Simulation summary

Mo4TiB15 (R3m)
functional: DFT (PBE)
D_calc: 5.86 g/cc
energy relative to competing phases: 45 meV atom⁻¹
energy of cohesion: 6.60 eV atom⁻¹
total DOS at the Fermi energy: 0.22 per eV per atom